Calculated properties

PBEsol on HSE06 geometries run on monoclinic ZrO₂, defect pair of a Cl substitutional on O and an O self-interstitial, charge -2, spin 1/2, on the O site with 3 Zr at a mean 2.09 Å, about C1 symmetry, nucleus: Zr with 7 O at 2.05 to 2.28 Å, 5.63 Å from the atom with the most spin (remark: hardly checked against measurements for such a metal; much of the isotropic part may be the PAW potential's error; the isotropic part is numerically unsure by about 3 MHz; the orbital term is left out, and may be large; the isotropic part lacks core polarization) finished: ⁹¹Zr Fermi contact term A_iso = -7.58 MHz